Calculated properties

Q: What does DD-r²SCANH give for a Cd-for-Mg substitution in C2 Mg1 (P4₂/mnm) (1 in 16)?
A: The calculated largest energy gap near the Fermi level is 4.462 eV and the calculated energy separation between the highest filled and lowest empty states is 4.462 eV.

Task: estimate the B1WC result for a Pd-for-Si substitution in α-quartz SiO₂ (1 in 18).
Answer: calculated largest energy gap near the Fermi level 3.783 eV and calculated energy separation between the highest filled and lowest empty states 2.071 eV
As measured, undoped SiO2 (quartz, P3121) has a band gap of 9.0 eV (approximate).

Q: What does hybrid DFT (HSE06) give for In1 Mg1 S4 Sc1 (Imma)?
A: The calculated largest energy gap near the Fermi level is 1.701 eV and the calculated energy separation between the highest filled and lowest empty states is 1.701 eV.

Q: What does DD-RSH-CAM give for the neutral Sr self-interstitial in F6 Pb2 Sr1 (Immm) (36-atom cell)?
A: The calculated largest energy gap near the Fermi level is 3.625 eV and the calculated energy separation between the highest filled and lowest empty states is 3.414 eV.

Q: What does DD-RSH-CAM give for a neutral H vacancy in γ-H₄NI (48-atom cell) (remark: doubtful)?
A: The calculated largest energy gap near the Fermi level is 3.299 eV.

Q: What does DFT (PBEsol) give for a Zn-for-Ga substitution (site 1 of 3) in Al4 Ga3 N7 (Cm) (1 in 6)?
A: The calculated largest energy gap near the Fermi level is 2.627 eV and the calculated energy separation between the highest filled and lowest empty states is 0.000 eV.

Task: estimate the DFT (r2SCAN) result for Rb3KNa2Bi2 (P3m1).
Answer: calculated largest energy gap near the Fermi level 0.311 eV and calculated energy separation between the highest filled and lowest empty states 0.311 eV

Q: What does DD-RSH-CAM give for a Se-for-O substitution (site 1 of 2) in Hf1 Mg1 O6 Y2 (R3) (1 in 24)?
A: The calculated largest energy gap near the Fermi level is 6.390 eV and the calculated energy separation between the highest filled and lowest empty states is 6.390 eV.

Task: estimate the M05 result for a neutral Ga antisite on the Se site (site 5 of 8) in Al4 Ga3 In1 Se8 (P3m1) (48-atom cell).
Answer: calculated largest energy gap near the Fermi level 0.378 eV, calculated energy separation between the highest filled and lowest empty states 0.000 eV, total spin magnetic moment of the cell 1 μB and maximum local spin moment 0.134 μB

Task: estimate the hybrid DFT (HSE06) result for a Cl-for-S substitution in Mg4 S1 Te3 (Pmn2₁) (1 in 4).
Answer: calculated largest energy gap near the Fermi level 3.006 eV and calculated energy separation between the highest filled and lowest empty states 0.000 eV

Task: estimate the EV93 result for Cs substituting for Ba (site 1 of 3) in Ba5Ta4O15 (P-3m1) (1 in 5) (remark: doubtful: the moment doesn't fit the electron count, so bands are partly filled on this k-mesh).
Answer: calculated largest energy gap near the Fermi level 3.367 eV and calculated energy separation between the highest filled and lowest empty states 0.000 eV
Measurements on undoped Ba5Ta4O15 (hexagonal layered perovskite, P-3m1) find an optical gap of 3.97 eV (powder, 298 K, UV-vis diffuse reflectance).

Q: What does hybrid DFT (HSE06) give for a N-for-O substitution in a sheet of Cl4 Mo1 O1 Tl1 (1 in 4)?
A: The calculated largest energy gap near the Fermi level is 1.590 eV, the calculated energy separation between the highest filled and lowest empty states is 1.590 eV, the total spin magnetic moment of the cell is 3 μB and the maximum local spin moment is 0.478 μB.